formula  space group  theory  result
Nb5Al3B  P63/mcm  r²SCAN  hyperbolic window width 0.00 eV; interband ε$_2$ averaged over 800–2500 nm 39
Ba$_5$Au$_2$O$_8$  I4/mmm  r²SCAN  bandgap (r2SCAN, SOC not included) 1.67 eV
CaAl$_2$(NH$_2$)$_8$  Pc  r2SCAN with spin–orbit coupling  hole-band spin splitting 0.00 meV; SOC-induced conduction-band spin splitting 0.00 meV
K$_2$SnAs$_2$Se$_6$  P$\bar{3}$  r2SCAN+rVV10  average electron effective mass 0.49 m_e